Calculations on the gas-phase ligand-exchange reaction Al(C₂H₅)F₂ + Zn(C₂H₅)₂ → Al(C₂H₅)₂F + Zn(C₂H₅)F with collision-limit rate theory on ωB97M-V//ωB97X-D3(BJ) (remark: not checked against measurements; no saddle was found, and the real rate may be far lower; one step's saddle wasn't found in DFT) yield a base-10 logarithm of an upper bound on the probability of reaction per collision (100 °C, high-pressure limit) of -10.6, a base-10 logarithm of an upper bound on the probability of reaction per collision (200 °C, high-pressure limit) of -8.4, a base-10 logarithm of an upper bound on the probability of reaction per collision (300 °C, high-pressure limit) of -6.9 and a base-10 logarithm of an upper bound on the probability of reaction per collision (400 °C, high-pressure limit) of -5.9.
With collision-limit rate theory on ωB97M-V//ωB97X-D3(BJ), we obtain for the gas-phase ligand-exchange reaction AlH(C₂H₅)(CH₃) + Zn(C₂H₅)₂ → AlH(C₂H₅)₂ + Zn(C₂H₅)(CH₃) (remark: not checked against measurements; no saddle was found, and the real rate may be far lower) a base-10 logarithm of an upper bound on the probability of reaction per collision (100 °C, high-pressure limit) of -0.3, a base-10 logarithm of an upper bound on the probability of reaction per collision (200 °C, high-pressure limit) of -0.3, a base-10 logarithm of an upper bound on the probability of reaction per collision (300 °C, high-pressure limit) of -0.3 and a base-10 logarithm of an upper bound on the probability of reaction per collision (400 °C, high-pressure limit) of -0.3.
With collision-limit rate theory on ωB97M-V//ωB97X-D3(BJ), we obtain for the protonolysis reaction InCl₃ + (CH₃)₂NNH₂ → In(CH₃N(CH₃)NH)Cl₂ + HCl in the gas phase (remark: this method missed its lab check on rates; no saddle was found, and the real rate may be far lower; the pair may be trapped as a complex) a base-10 logarithm of an upper bound on the probability of reaction per collision (100 °C, high-pressure limit) of -12.3, a base-10 logarithm of an upper bound on the probability of reaction per collision (200 °C, high-pressure limit) of -9.9, a base-10 logarithm of an upper bound on the probability of reaction per collision (300 °C, high-pressure limit) of -8.4 and a base-10 logarithm of an upper bound on the probability of reaction per collision (400 °C, high-pressure limit) of -7.3.
Calculations on the protonolysis reaction RhCl(PF₃)₂ + CH₃CH(CH₃)OH → Rh(CH₃CH(CH₃)O)(PF₃)₂ + HCl in the gas phase with collision-limit rate theory on ωB97M-V//ωB97X-D3(BJ) (remark: this method missed its lab check on rates; no saddle was found, and the real rate may be far lower) yield a base-10 logarithm of an upper bound on the probability of reaction per collision (100 °C, high-pressure limit) of -12.7, a base-10 logarithm of an upper bound on the probability of reaction per collision (200 °C, high-pressure limit) of -10.5, a base-10 logarithm of an upper bound on the probability of reaction per collision (300 °C, high-pressure limit) of -9.1 and a base-10 logarithm of an upper bound on the probability of reaction per collision (400 °C, high-pressure limit) of -8.1.